Calculated properties

formula  space group  theory  result
cubic Ba<sub>2</sub>GaVO<sub>6</sub>  #225  HSE06  density ρ 6.699 g/cm^3; average nearest-neighbor distance 2.086 angstrom; lattice parameter a 7.868 angstrom; average distance from the V site to its 6 nearest neighbors 1.894 angstrom
tetragonal NbAg<sub>3</sub>  #129  PBEsol  formation energy 0.05 eV/atom
trigonal Ba<sub>2</sub>PbS<sub>3</sub>  #164  SevenNet-0 (machine-learned potential)  Hill-averaged shear modulus G<sub>H</sub> 20.98 GPa; Young's modulus (Voigt–Reuss–Hill average) 54.28 GPa; c<sub>11</sub> 69.74 GPa; c<sub>12</sub> 29.86 GPa; c<sub>13</sub> 33.03 GPa; c<sub>33</sub> 63.49 GPa
trigonal NbCr<sub>3</sub>Al<sub>2</sub>C<sub>2</sub>  #156  SevenNet-l3i5 (machine-learned potential)  V/N 12.2 Å³/atom